In experiments on BrClHg (phase not stated), the density is 5.72 g/cm³. r2SCAN+D4 gives BrClHg [#36] a calculated density of 5.70 g/cm³ and an energy relative to competing phases of 5 meV atom⁻¹.

hybrid DFT (HSE06) gives N8Rb4S2 [#25] a calculated E_gap of 3.04 eV.

DFT (r2SCAN) gives Au9Cd8Sr2 [#166] a mean atomic volume of 21.2 Å^3/atom.

DFT (r2SCAN) gives O6TeW [#14] a mean atomic volume of 12.3 Å^3/atom.

r2SCAN+rVV10 gives AlKTe2 [#140] a calculated density of 4.21 g/cm³, an energy relative to competing phases of -85 meV atom⁻¹ and an atomisation energy per atom of 3.37 eV per atom.

hybrid DFT (HSE06) predicts that NaSe (disodium diselenide) [#189] has a calculated E_gap of 0.98 eV.

r2SCAN+U predicts that Ca2Ni3O6 [#12] has a calculated density of 4.80 g/cm³ and an energy relative to competing phases of 85 meV atom⁻¹.

DFT (PBE) gives Ru2Zr [#194] a magnetic moment per atom of 0.00 Bohr magnetons per atom.